First-principles data

Task: estimate the r2SCAN result for ordered Rb0.5K1.5MoO4 [P-3m1, #164].
Answer: n(O 2p) per atom summed over filled states 4.9 and O 2p-band center vs. VBM (occupied states) -1.22 eV

Task: estimate the r2SCAN result for Nb6Mo5Zn [Immm, #71].
Answer: n(Nb 4d) per atom summed over filled states 4.2, occupied Nb 4d band centre relative to E_F -2.17 eV, n(Mo 4d) per atom summed over filled states 5.3, occupied Mo 4d band centre relative to E_F -2.07 eV, n(Zn 3d) per atom summed over filled states 9.9 and occupied Zn 3d band centre relative to E_F -7.17 eV

Q: What does r2SCAN+rVV10 give for C28H14Cl2N4 [P-1, #2]?
A: The n(Cl 3p) per atom summed over filled states is 5.0 and the Cl 3p-band center vs. VBM (occupied states) is -4.20 eV.

Q: What does r2SCAN give for NaBa3SbO6 [R-3c, #167]?
A: The n(O 2p) per atom summed over filled states is 5.3 and the O 2p-band center vs. VBM (occupied states) is -1.34 eV.

Task: estimate the r2SCAN result for Y3Ga5 [Cmcm, #63].
Answer: n(Y 4d) per atom summed over filled states 2.1, occupied Y 4d band centre relative to E_F -1.99 eV, n(Ga 4s) per atom summed over filled states 1.1, occupied Ga 4s band centre relative to E_F -6.18 eV, n(Ga 4p) per atom summed over filled states 2.1 and occupied Ga 4p band centre relative to E_F -2.61 eV

Task: estimate the r2SCAN result for Zr2Co2Ir2ZnAl [P-4m2, #115].
Answer: n(Zr 4d) per atom summed over filled states 3.2, occupied Zr 4d band centre relative to E_F -2.83 eV, n(Co 3d) per atom summed over filled states 7.9, occupied Co 3d band centre relative to E_F -1.82 eV, n(Ir 5d) per atom summed over filled states 8.1 and occupied Ir 5d band centre relative to E_F -2.99 eV

Q: What does r2SCAN+rVV10 give for K4Y3PaS8 [R-3m]?
A: The n(S 3p) per atom summed over filled states is 4.9 and the occupied S 3p band centre relative to E_F is -4.34 eV.

Q: What does r2SCAN+rVV10 give for La4N2Se3 [C2/c, #15]?
A: The n(Se 4p) per atom summed over filled states is 4.6 and the Se 4p-band center vs. VBM (occupied states) is -1.67 eV.